Task: estimate the LAK with a full core hole on r2SCAN geometries result for an O atom (neighbours Ga at 1.81 Å (which has 4 O), Ga at 1.85 Å (4 O), Zn at 1.96 Å (4 O)) in low-density a-InGaZnO4 model with ρ = 4.75 g·cm⁻³ (pristine, quenched model 5, 1 eV broadening, energies calibrated against the measured ZnO peak) (remark: not checked against measurements; a learned potential made the glass).
Answer: height of the only peak in the O K-edge absorption cross-section 1.16 Mb

Task: estimate the r²SCAN result for an O atom (bonded to 1 In and 2 Ga; 2.94 Å from the defect) at interstitial H (charge +1; as a hydroxyl; nearest metals In at 2.5 Å, In at 2.5 Å, In at 2.7 Å, Ga at 2.7 Å and Ga at 2.7 Å) in indium gallium oxide (amorphous, 1 In per 2 Ga) (remark: such values missed their lab check; a learned potential made the glass).
Answer: NQCC C_Q for ¹⁷O 5.31 MHz and electric field gradient asymmetry parameter 0.28

Q: What does r²SCAN give for interstitial oxygen near the interface between amorphous SiO2 and the underlying amorphous InGaZnO4 (a-InGaZnO4, 4.7 Å from interface 1, neighbours 1 Ga + 1 In + 1 O at q = +2, 2 Ga + 2 In at q = -2) (remark: one site in one model; a metastable level in HSE06; the glass itself may hold the carrier; includes a wider rearrangement of the stack; not converged with the cell's size; the same calculation in HSE06 missed its lab check)?
A: The (-1/-2) charge transition level above the a-InGaZnO4 VBM is 0.55 eV.

Task: estimate the r2SCAN+rVV10 result for the reaction Si3H8(g) → Si3H7* + H* (dissociative adsorption) at the two atoms of one dimer (bare Ge and bare Ge) on clean (001) surface of germanium with 2×1 periodicity (2.56 nm² supercell).
Answer: zero-point correction to E_a from the adsorbed state -0.05 eV, zero-point vibrational energy (ZPVE) correction to the TS energy, relative to the separated reactants -0.04 eV, zero-point vibrational contribution to ΔE_ads in the pre-reaction state 0.01 eV and zero-point vibrational energy (ZPVE) correction to the reaction energy of the product relative to the separated reactants 0.02 eV

Q: What does r2SCAN+rVV10//rev-vdW-DF2 give for the reaction Ni(acac)* + H* → Ni* + Hacac* on Ni/Si-terminated NiSi(010) (axes b < a < c) (Hacac: acetylacetone (enol), acac: acetylacetonate) (remark: this method puts whole depositions too far uphill)?
A: The reaction energy relative to isolated adsorbed species, without coadsorbate interactions is -0.39 eV.

Q: What does rev-vdW-DF2 give for the reaction IrCl(CO)* → IrCl* + CO* on Si-terminated IrSi(011) (axes b < a < c) precovered with 2.5 Cl per nm² (1.57 nm² cell) (remark: this method missed its lab check on clean surfaces' barriers; an adsorbed state may be short-lived)?
A: The activation energy (E_a) relative to the adsorbed reactant state is 1.13 eV.

Task: estimate the rev-vdW-DF2//r2SCAN+rVV10 result for the etch step *RuOCl + *Cl → RuOCl2(g) (the Ru is an adatom, and takes Cl from the terrace) on Ru(10-10) with 6.5 Cl per nm² on its terrace (0.92 nm² cell) (remark: not checked against measurements; its electronic state is in doubt; r2SCAN+rVV10's magnetism here may be an artefact; the open-shell product is less sure).
Answer: reaction energy including product desorption 5.24 eV, reaction energy of the product desorption step 4.90 eV and desorption energy of the gas-phase product from its most stable adsorbed configuration found 5.03 eV

Task: estimate the PBEsol on HSE06 geometries result for interstitial H (charge +1; 5.7 Å into the amorphous HfO2 from the interface; nearest its centre are H at 0.0 Å, O at 1.0 Å and O at 1.8 Å) in a stack of amorphous InGa3Zn2O8 with an amorphous HfO2 overlayer (remark: atoms' shifts narrowly missed their lab check; one small model of the interface; includes a wider rearrangement of the stack).
Answer: defect-induced initial-state O 1s core-level shift for one atom 1.0 Å from the defect center 0.78 eV, defect-induced initial-state O 1s core-level shift for one atom 1.8 Å from the defect center 0.30 eV, defect-induced initial-state O 1s core-level shift for one atom 2.4 Å from the defect center 0.01 eV, defect-induced initial-state Hf 4f core-level shift for one atom 2.4 Å from the defect center 0.05 eV, defect-induced initial-state O 1s core-level shift for one atom 2.5 Å from the defect center 0.20 eV and defect-induced initial-state Hf 4f core-level shift for one atom 2.6 Å from the defect center 0.27 eV

Q: What does CCSD(T)//ωB97X-D3(BJ) give for gaseous ZrCp(NH2)2 (name: diamido(cyclopentadienyl)zirconium) (remark: not checked against measurements)?
A: The IP_vert is 5.68 eV and the IP_ad is 5.64 eV.

Task: estimate the r2SCAN+rVV10 result for a short-circuited Al(001)/BaTiO3(001)/Al(001) capacitor with a tetragonal P4mm film (16 cation planes thick, ending in TiO2 below and BaO above, fcc Al strained to fit the film, started as one domain, polarized toward the top interface, polarity named as it started) (remark: the same calculation in HSE06 missed its lab check; the film split into two opposed domains, so its polarization and field are only means; an electrode reconstructed; carriers spilled into the film in r2SCAN+rVV10, so barriers and fields reflect a pinned band edge, not the interface; rough, as the potential in the film isn't linear).
Answer: electron barrier height for polarization directed away from the interface -0.20 eV, electron injection barrier at the electrode to which the polarization points -0.58 eV, hole barrier Φ_h at the interface with negative bound polarization charge 2.35 eV and Φ_p (P pointing toward the interface) 2.73 eV

Q: What does harmonic transition-state theory on optB88-vdW//rev-vdW-DF2 give for Ti(CH3)Cl2* decomposition to Ti(CH3)Cl* + Cl* on the Si termination of C49-TiSi2(021) in the a < c < b cell setting (remark: the same calculation in rev-vdW-DF2 missed its lab check on barriers; the surface itself rearranges; the saddle has no imaginary mode on a rigid slab; the barrier may be far too high, as the path may not begin at the reactant's lowest pose; the saddle is mainly another motion than the bond's breaking)?
A: The log10 of the forward rate constant in s⁻¹ at 200 °C is 6.1, the log10 of the forward rate constant in s⁻¹ at 300 °C is 7.2 and the log10 of the forward rate constant in s⁻¹ at 400 °C is 8.0.

Q: What does r²SCAN give for H_i–La_Zr in ZrSiO4 [I41/amd, tetragonal] (global-minimum configuration found for each charge state) (remark: the pair may not be bound; not checked against measurements)?
A: The V_rel (q = -2, E_F = VBM) is 20.6 Å³, the relaxation volume ΔV_rel of the -2 charge state, Fermi energy at the conduction band edge is 11.7 Å³, the change in formation energy per unit tensile biaxial strain in the (001) plane for charge state -2 with the Fermi level at the valence band maximum is -333 meV/%, the strain derivative of the defect formation energy for uniaxial stress along [100] (tensile strain positive), charge state -2, E_F at the VBM, minimum over defect orientations is -173 meV/% and the formation energy change per unit tensile strain under [100] uniaxial stress, highest value over orientations, q = -2, E_F at the valence band maximum is -145 meV/%.

Task: estimate the rev-vdW-DF2 result for an ordered monolayer of the carboxylic acid C12H22O2 (R-COOH → RCOO* + ½ H2, R = undec-10-enyl) on bare W(110) (4.72 molecules per nm², 1 per cell) (remark: a carboxylate has bent over, and binds through its carbon too).
Answer: count of tail torsion angles in the gauche state 0 per cell, average number of molecule–surface bonds 6 per molecule, average O(molecule)–W(surface) bond distance 2.18 Å and average C(molecule)–W(surface) bond distance 2.47 Å

Q: What does HSE06 give for C_O in ferroelectric orthorhombic HfO2 (at the O site with 3 Hf neighbors (average distance 2.10 Å), spin moment 0 μB in the 0 charge state and 1 μB in the -1 charge state, with the -1 charge state in a metastable structure) (remark: a lower electronic state was found; one vibration describes it poorly; from an extrapolated curve; such values missed their lab check)?
A: The Huang–Rhys factor S for relaxation in charge state -1 from the geometry of charge state 0 is 96.

Task: estimate the HSE06 on r2SCAN geometries result for an O atom (bonded to 3 Ga; 2.81 Å from the defect) at an O vacancy (charge +2; the missing O was bonded to 3 Ga; nearest metals Ga at 1.9 Å, Ga at 1.9 Å, Ga at 2.0 Å, Ga at 3.5 Å and Ga at 3.6 Å) in amorphous In-Ga oxide (In:Ga = 1:5) (remark: such values missed their lab check; a learned potential made the glass).
Answer: NQCC C_Q for ¹⁷O 6.13 MHz

Task: estimate the r²SCAN result for an interstitial C defect in the near-interface region of an Al2O3/4H-SiC(0001) stack (0.5 Å into the amorphous Al2O3 from interface 2, the C face, (000-1), of 4H-SiC against Al2O3, bonded to 1 C + 3 Si at charge +2, bonded to 2 Al + 1 C + 1 Si at charge -4, Fermi level at the VBM of 4H-SiC, against graphite) (remark: one site in one model; includes a wider rearrangement of the stack; involves a charge that breaks a bond of the interface's own; the defect moves or rebonds away from this site; not checked against measurements).
Answer: formation energy of the -4 charge state 8.96 eV

Q: What does r²SCAN give for a Ga atom (bonded to 4 O; 3.65 Å from the defect) at an O vacancy (charge 0; the missing O was bonded to 2 Ga and 1 Zn; nearest metals Zn at 1.6 Å, Ga at 1.7 Å, Ga at 1.7 Å, Ga at 3.2 Å and Ga at 3.7 Å) in gallium zinc oxide (amorphous, 5 Ga per 1 Zn) (remark: such values missed their lab check; a learned potential made the glass)?
A: The ⁷¹Ga NMR quadrupolar coupling parameter C_Q is 14.6 MHz and the electric field gradient asymmetry parameter is 0.83.

Q: What does PBE0-D3(BJ)//ωB97X-D3(BJ) give for the gas-phase ion-pair formation e⁻ + Pt(OH)(Me-amd) → Pt(Me-amd)⁺ + OH⁻ + e⁻ (Me-amd: N,N'-dimethylacetamidinato) (remark: not checked against measurements)?
A: The thermochemical onset at 0 K is 8.73 eV.

Q: What does r2SCAN+rVV10 with HSE06 band edges give for Ta_i in As2Se3 [C2/m, monoclinic] (μ_i = μ_i(pure element) for every species) (remark: a lower state may be missing; the guest may have taken a host atom's site; not checked against measurements)?
A: The defect formation energy with E_F halfway between the VBM and CBM is -0.28 eV and the equilibrium charge state for a mid-gap Fermi level is 3 e.

Task: estimate the HSE06//r2SCAN+rVV10 result for the removal of one surface atom as SiF3(g) on (11-20) face of 4H-SiC, initially bare, after uptake of 22.4 F per square nanometre (1.07 nm² supercell) (remark: not checked against measurements; a rebuilt layer, which a real surface needn't reach; an upper bound).
Answer: energy of removal at the most favourable site found, using surface ligands where any are needed 3.01 eV

Task: estimate the r2SCAN with half a core hole result for an O atom (neighbours Ga at 1.88 Å (which has 4 O), Zn at 2.01 Å (4 O), Zn at 2.06 Å (4 O), Zn at 2.17 Å (4 O)) in gallium zinc oxide (amorphous, 1 Ga per 5 Zn) (pristine, quenched model 1, 1 eV broadening, energies calibrated against the measured ZnO peak) (remark: such values missed their lab check; a learned potential made the glass).
Answer: E_onset (O K-edge, σ = 0.25 Mb) 532.21 eV, absorption-weighted mean photon energy ⟨E⟩ at the O K edge from 528 to 548 eV 538.77 eV, X-ray absorption peak energy E_p (O K edge, 1st of 2 peaks) 537.4 eV and photon energy of O K-edge absorption peak 2 of 2 546.6 eV

Q: What does LAK ΔSCF on r2SCAN geometries give for an O atom (neighbours Ga at 1.85 Å (which has 4 O), Zn at 1.91 Å (4 O), In at 2.18 Å (6 O)) in amorphous In-Ga-Zn oxide (In:Ga:Zn = 1:2:1) (defect-free, quenched sample 8) (remark: not checked against measurements; a learned potential made the glass)?
A: The core-electron binding energy shift ΔCEBE of O 1s from the O mean in the defect-free film is -0.06 eV.

Q: What does r2SCAN+rVV10 give for the band of the skeletal bend at CH bonded to two C and Rh (the 2nd highest in wavenumber of 3 such; 2 modes per cell) at the reacting site before the step C5H5* + H* → CpH (earlier: CpH dissociates at a bond to H) on pristine Rh(111) slab (1.0 nm² surface cell) (remark: such values missed their lab check in r2SCAN+rVV10)?
A: The intensity-weighted centroid of the harmonic frequencies is 604 1/cm and the harmonic wavenumber ν̃ of the deuterated analogue (D instead of H) is 516 1/cm.

Q: What does HSE06 on r2SCAN geometries give for F-43m InSb containing 9.0×10²⁰ cm⁻³ of Se_Sb defects (6.25% of Sb sites) (ordered neutral dopants, r2SCAN+rVV10 lattice parameters of the pristine host, spin-orbit coupling neglected) (remark: this method missed its lab check)?
A: The Burstein–Moss shift of the undoped host at the same electron concentration in the rigid-band approximation is 1.222 eV, the optical mass for the same number of electrons added to the frozen bands of the undoped host is 0.201 m_0 and the unscreened plasmon energy of the undoped host at matched electron density in the rigid-band approximation (RBA) is 2.49 eV.